TaNbC2 (P4/nmm), (100) surface, 6.3 Å film; HSE06; calculated E_g 0.00 eV
NiSe (R-3m), atomically thin sheet, layer count 1; OFR2; work function Φ 4.68 eV
HfPo (P63/mmc), (11-20)-oriented surface, film 9.3 angstroms in thickness; PBEsol; specific surface energy 0.84 J m-2
rocksalt AlP (Fm-3m); r2SCAN; cell parameter a 5.043 Å; density 3.001 g cm⁻³; average nearest-neighbor distance 2.522 Å; mean nearest-neighbour (NN) distance of phosphorus for a coordination number of 6 2.522 Å; vs expt.: AlP (cubic, F-43m): density 2.4 g/cm³ (300 K)
4H-ZnS, Bi_S (site 2 of 2), on 1 of 16 sublattice sites; DD-r2SCANH; calculated energy of the lowest unoccupied state relative to the highest occupied state 0.000 eV
Cu3CaSi2Ge2O12 (C2/m); optB86b-vdW+U+SOC (remark: doubtful); electron effective mass m* 5.59 m_0
Mg3ZnO4 (Imm2), (100) surface, 7.0 Å film; mBEEF (remark: doubtful: it includes the strain energy of another functional's geometry); specific surface energy 1.23 J m-2
In3Ir2TiZr2 (Amm2), (010)-oriented surface, film 12.9 angstroms in thickness; MACE-MPA-0 (machine-learned potential); specific surface energy 1.56 J m-2